Computed values

Co$_{3}$SnZn$_{2}$ (#164) | GGA-PBEsol | V/N 12.4 Å^3/atom
Cd$_{3}$MgTe$_{4}$ (#11) | r²SCAN | V/N 28.1 Å^3/atom